DFT (r2SCAN) run on orthorhombic BaMgAl₂Sn in Imm2 finished: mean Bader basin volume (Ba) = 28.4 Å³, mean Bader basin volume (Mg) = 8.3 Å³, mean Bader basin volume (Al) = 26.6 Å³, mean Bader basin volume (Sn) = 42.8 Å³
DFT (r2SCAN) run on tetragonal CuAlOSe in P4/nmm finished: resistivity times mean free path along worst axis = 125 ×10⁻¹⁶ Ω m²
DFT (r2SCAN) run on Na3Mg2NpS6 in C2/m finished: elastic constant (C46) = 3.3 GPa
r²SCAN+rVV10 run on rhombohedral Ti₂SbSe₂ in R3̄m finished: bulk modulus = 42 GPa
DFT (r2SCAN) run on hexagonal Pd₂InSb in P6̄m2 finished: mean Bader basin volume (Pd) = 19.5 Å³, mean Bader basin volume (In) = 19.1 Å³, mean Bader basin volume (Sb) = 22.8 Å³
DFT (r2SCAN) run on YPt3Zn2 in P6/mmm finished: electrons per atom (filled shells, Y 4d) = 2.0, band centre from the Fermi level (filled shells, Y 4d) = -3.01 eV, electrons per atom (filled shells, Pt 5d) = 9.2, band centre from the Fermi level (filled shells, Pt 5d) = -3.54 eV, electrons per atom (filled shells, Zn 3d) = 10, band centre from the Fermi level (filled shells, Zn 3d) = -7.53 eV
DFT (r2SCAN) run on rhombohedral Ba₆Gd₂W₃O₁₈ in R3̄m, Gd-155 Mossbauer data finished: isomer shift against a source in SmPd3 (Gd) = 0.44 mm/s, quadrupole coupling (Gd) = 0.59 mm/s, field gradient Vzz (Gd) = 1.33 ×10²¹ V/m², field gradient's asymmetry (Gd) = 0.00
r²SCAN + spin-orbit coupling run on tetragonal ScGaMoO₆ in P4₂nm finished: valence spin splitting = 0.00 meV, conduction spin splitting = 0.00 meV
r²SCAN+U run on monoclinic Bi₂CoPdO₆ in P2₁/c finished: distance to the next valence band of its spin = 0.05 eV
DFT (r2SCAN) run on orthorhombic SmIrIn₂ in Cmcm finished: unscreened plasma energy of free electrons = 4.08 eV, least unscreened plasma energy over polarisations = 3.67 eV, lowest plasmon = 12.64 eV, sunlight absorbed by an opaque piece = 45 %, daylight through a 10 nm film = 24 %, width of hyperbolic range = 0.00 eV
DFT (r2SCAN) run on tetragonal Ni₅Cu in P4/mmm finished: states at the Fermi level per eV per atom of its element (Ni 3d) = 1.19, states at the Fermi level per eV per atom of its element (Cu 3d) = 0.23
r²SCAN+rVV10 run on hexagonal CsTaS₃ in P6₃mc finished: electron mass (in the ab plane) = 1.8 m_e, electron mass (along c) = 1.4 m_e